Computed values

Crystal, Space group, Case, Functional, Mean bond length at the Ge site for 5-fold coordination [Å], Mean bond length at the Al site for 5-fold coordination [Å]
monoclinic AlGeLa2Pt4Si2, "P21/m, monoclinic", periodic 2/2 multilayer, GGA-PBE, 2.569, 2.538